formula, space group, system, method, remark, result
GeAl2O4, "Ama2, no. 40", "neutral oxygen interstitial, relative to the pure elements, supercell of 42 atoms", MS2, doubtful: it includes the strain energy of another functional's geometry, defect formation energy -0.99 eV
Cu4Al3, R3m, -, EAM (force field), -, mean atomic volume 13.1 Å^3/atom